protonolysis reaction MoF5 + CH3CH(CH3)OH → Mo(CH3CH(CH3)O)F4 + HF in the gas phase / ωB97X-D3(BJ) / internuclear separation of the reacting Mo–F bond in the first reactant: 1.81 Å / Mayer bond index for the Mo-F bond that reacts in the first reactant: 0.96 / Mo partial charge in the first reactant (Hirshfeld scheme): 1.08 e / R_H–O (reacting bond in reactant 2): 0.96 Å / Mayer bond order of the second reactant's reacting hydrogen–oxygen bond: 0.98
reactant complex of the gas-phase ligand exchange MoO2F2 + Al(N(CH3)2)3 → MoO2(N(CH3)2)F + Al(N(CH3)2)2F, multiplicity = 1 / ωB97X-D3(BJ) / distance between the Mo and F atoms whose bond is broken in the reaction: 1.88 Å / Mayer bond order of the Mo–F bond broken in the reaction: 0.83 / distance between the Al and N atoms whose bond is broken in the reaction: 1.97 Å / Mayer bond order of the Al–N bond broken in the reaction: 0.54 / Mo–N distance (bond formed in the reaction): 2.14 Å / Mo-N Mayer bond order (bond formed by the reaction): 0.68